According to PBEsol, the band of the twist of SiH2 bonded to C and Si (mixed with the antisymmetric Si-C stretch of C bonded to four Si; one mode per cell) at the reacting site after the step Si2H6(g) → Si2H5* + H* (at the two atoms of one dimer (bare Si and bare C)) on clean 2×1-reconstructed Si(001) surface (supercell cross-section 2.4 nm²) (remark: not checked against measurements; the product may have lower forms) has an infrared band strength per cell for out-of-plane polarisation of 0.2 km/mol. At the r2SCAN+rVV10 level, the band of the wag of CH2 bonded to C and Mo (mixed with the rock of CH3 bonded to C; one mode per cell) at the reacting site after the step O-MoCl4* + AlEt3 → O-MoEtCl3* + AlEt2Cl (earlier: MoCl5 binds at O-H and loses Cl as HCl) on α-cristobalite SiO<sub>2</sub>(101) surface with 4.9 single silanol groups per nm² (supercell cross-section 1.6 nm²) (remark: not checked against measurements; the product may have lower forms) shows an infrared band strength per cell for out-of-plane polarisation of 1.3 km/mol.